DFT results

Crystal, Case, Functional, Remark, Initial-state In 1s binding-energy shift (relative to its element's mean in the defect-free film) [eV], Initial-state In 1s binding-energy shift (relative to the same atom without the defect) [eV]
"indium zinc oxide (amorphous, 2 In per 1 Zn)", "In atom (with a share of the trapped electrons; neighbours O at 2.09, 2.11 and 2.18 Å; nearest metal In at 3.06 Å; 2.81 Å from the defect) at interstitial H (charge -1; as a hydroxyl; nearest metals Zn at 2.5 Å, Zn at 2.6 Å, In at 2.6 Å, In at 2.6 Å and In at 2.8 Å)", r2SCAN, "not checked against measurements; a learned potential made the glass; it may ionize in a larger cell; metals trap two of the electrons, and in HSE06 such forms are almost never as stable as charge +1; includes a lasting rearrangement of the glass; without the cell's charged background, about 0.2 eV higher per unit of positive charge; with the core hole its sign may differ", 0.56, 0.17
amorphous In-Ga-Zn oxide (In:Ga:Zn = 4:1:1), "In atom (bonded to 6 O; 3.64 Å from the defect) at an O vacancy holding one H (charge +1; as H on metal; the missing O was bonded to 3 In and 1 Zn; nearest metals Zn at 1.9 Å, In at 2.1 Å, In at 2.2 Å, In at 2.4 Å and In at 3.6 Å)", r2SCAN, "not checked against measurements; a learned potential made the glass; without the cell's charged background, about 0.2 eV higher per unit of positive charge; with the core hole its sign may differ", -0.10, 0.04
In2O3 in the amorphous phase, "In atom (bonded to 5 O; to 6 O without the defect; 1.93 Å from the defect) at an O vacancy (charge +2; the missing O was bonded to 4 In; nearest metals In at 1.9 Å, In at 2.3 Å, In at 2.6 Å, In at 2.8 Å and In at 3.0 Å)", r2SCAN, "not checked against measurements; a learned potential made the glass; without the cell's charged background, about 0.2 eV higher per unit of positive charge; with the core hole its sign may differ", 0.29, 0.46
amorphous phase of In-Ga-Zn-O with 1:3:6 cation stoichiometry, "In atom (bonded to 5 O; 2.55 Å from the defect) at an O vacancy holding two H (charge +2; as one H on metal and a hydroxyl; the missing O was bonded to 1 In, 1 Ga and 1 Zn; nearest metals Ga at 2.1 Å, Zn at 2.5 Å, In at 2.7 Å, Zn at 3.3 Å and Ga at 3.5 Å)", r2SCAN, "not checked against measurements; a learned potential made the glass; without the cell's charged background, about 0.2 eV higher per unit of positive charge; with the core hole its sign may differ", 0.10, 0.32
amorphous In-Ga-Zn oxide (In:Ga:Zn = 3:1:2), "In atom (bonded to 5 O; 3.40 Å from the defect) at an O vacancy holding one H (charge +1; as H on metal; the missing O was bonded to 2 In, 1 Ga and 1 Zn; nearest metals Zn at 1.8 Å, In at 2.0 Å, In at 2.1 Å, Ga at 2.8 Å and Ga at 3.5 Å)", r2SCAN, "not checked against measurements; a learned potential made the glass; without the cell's charged background, about 0.2 eV higher per unit of positive charge; with the core hole its sign may differ", 0.25, 0.01
"indium gallium oxide (amorphous, 3 In per 1 Ga)", "In atom (bonded to 6 O; 3.02 Å from the defect) at interstitial H (charge -1; as H on metal; nearest metals Ga at 1.5 Å, Ga at 3.0 Å, In at 3.0 Å, Ga at 3.1 Å and Ga at 3.2 Å)", r2SCAN, "not checked against measurements; a learned potential made the glass; usually not the lowest form at this charge; without the cell's charged background, about 0.2 eV higher per unit of positive charge; with the core hole its sign may differ", 0.07, 0.09
underdense amorphous InGaZnO4 of density 4.75 g/cm³, "In atom (bonded to 4 O; 3.66 Å from the defect) at an O vacancy (charge +2; the missing O was bonded to 1 In, 1 Ga and 2 Zn; nearest metals Zn at 2.0 Å, Ga at 2.1 Å, Zn at 2.1 Å, In at 2.9 Å and Zn at 3.1 Å)", r2SCAN, "not checked against measurements; a learned potential made the glass; without the cell's charged background, about 0.2 eV higher per unit of positive charge; with the core hole its sign may differ", 0.54, 0.06
amorphous phase of In-Ga-Zn-O with 3:1:1 cation stoichiometry, "In atom (bonded to 6 O; to 5 O without the defect; 2.98 Å from the defect) at interstitial H (charge -1; as a hydroxyl; nearest metals Zn at 2.5 Å, Ga at 2.5 Å, Zn at 2.5 Å, In at 2.6 Å and In at 2.8 Å)", r2SCAN, "not checked against measurements; a learned potential made the glass; it may ionize in a larger cell; metals trap two of the electrons, and in HSE06 such forms are almost never as stable as charge +1; includes a lasting rearrangement of the glass; without the cell's charged background, about 0.2 eV higher per unit of positive charge; with the core hole its sign may differ", 0.09, -0.03
amorphous phase of In-Ga-Zn-O with 10:1:1 cation stoichiometry, "In atom (neighbours O at 2.09, 2.13, 2.15, 2.23 and 2.27 Å; H at 1.98 Å; nearest metal In at 3.12 Å; 1.98 Å from the defect) at interstitial H (charge -1; as H on metal; nearest metals In at 2.0 Å, In at 2.0 Å, In at 2.5 Å, In at 3.0 Å and Zn at 3.1 Å)", r2SCAN, "not checked against measurements; a learned potential made the glass; usually not the lowest form at this charge; without the cell's charged background, about 0.2 eV higher per unit of positive charge; with the core hole its sign may differ", -0.26, -0.04
amorphous In-Zn oxide (In:Zn = 5:1), "In atom (bonded to 4 O; 3.47 Å from the defect) at interstitial H (charge -1; as H on metal; nearest metals Zn at 1.6 Å, In at 1.9 Å, In at 2.9 Å, Zn at 3.1 Å and In at 3.5 Å)", r2SCAN, "not checked against measurements; a learned potential made the glass; usually not the lowest form at this charge; without the cell's charged background, about 0.2 eV higher per unit of positive charge; with the core hole its sign may differ", 0.04, -0.11
"indium gallium oxide (amorphous, 2 In per 1 Ga)", "In atom (neighbours O at 2.02, 2.09, 2.10, 2.19 and 2.29 Å; nearest metal In at 3.22 Å; 2.44 Å from the defect) at an O vacancy (charge +2; the missing O was bonded to 1 In and 2 Ga; nearest metals Ga at 2.1 Å, In at 2.4 Å, Ga at 2.6 Å, In at 3.3 Å and In at 3.3 Å)", r2SCAN, "not checked against measurements; a learned potential made the glass; without the cell's charged background, about 0.2 eV higher per unit of positive charge; with the core hole its sign may differ", 0.12, 0.51
amorphous phase of In-Ga-Zn-O with 2:1:1 cation stoichiometry, "In atom (bonded to 6 O; 3.91 Å from the defect) at an O vacancy (charge 0; the missing O was bonded to 2 In and 2 Zn; nearest metals Zn at 1.6 Å, In at 1.9 Å, In at 2.2 Å, Zn at 2.4 Å and In at 3.5 Å)", r2SCAN, not checked against measurements; a learned potential made the glass; with the core hole its sign may differ, 0.20, 0.07
amorphous phase of In-Ga-Zn-O with 1:3:2 cation stoichiometry, "In atom (with a share of the trapped electrons; neighbours O at 2.07, 2.17 and 2.24 Å; nearest metal In at 2.91 Å; 1.82 Å from the defect) at an O vacancy (charge 0; the missing O was bonded to 2 In, 1 Ga and 1 Zn; nearest metals In at 1.8 Å, In at 1.9 Å, Ga at 2.2 Å, Zn at 2.5 Å and Ga at 3.6 Å)", r2SCAN, not checked against measurements; a learned potential made the glass; with the core hole its sign may differ, 0.22, -0.03
"indium zinc oxide (amorphous, 1 In per 1 Zn)", "In atom (bonded to 5 O; to 6 O without the defect; 2.49 Å from the defect) at an O vacancy (charge +2; the missing O was bonded to 1 In and 3 Zn; nearest metals Zn at 2.3 Å, Zn at 2.3 Å, Zn at 2.5 Å, In at 2.5 Å and Zn at 3.0 Å)", r2SCAN, "not checked against measurements; a learned potential made the glass; without the cell's charged background, about 0.2 eV higher per unit of positive charge; with the core hole its sign may differ", 0.31, 0.63
"indium gallium oxide (amorphous, 1 In per 1 Ga)", "In atom (with a share of the trapped electrons; neighbours O at 2.14, 2.17, 2.20 and 2.32 Å; nearest metal In at 3.04 Å; 5.16 Å from the defect) at interstitial H (charge -1; as a hydroxyl; nearest metals In at 2.4 Å, Ga at 2.5 Å, In at 2.5 Å, In at 2.7 Å and Ga at 3.0 Å)", r2SCAN, "not checked against measurements; a learned potential made the glass; metals trap two of the electrons, and in HSE06 such forms are almost never as stable as charge +1; includes a lasting rearrangement of the glass; without the cell's charged background, about 0.2 eV higher per unit of positive charge; with the core hole its sign may differ", 0.05, 0.53
amorphous phase of In-Ga-Zn-O with 1:1:2 cation stoichiometry, "In atom (bonded to 6 O; 3.87 Å from the defect) at interstitial H (charge -1; as H on metal; nearest metals Zn at 1.7 Å, In at 1.9 Å, Zn at 3.2 Å, Ga at 3.3 Å and Ga at 3.3 Å)", r2SCAN, "not checked against measurements; a learned potential made the glass; usually not the lowest form at this charge; without the cell's charged background, about 0.2 eV higher per unit of positive charge; with the core hole its sign may differ", -0.06, 0.03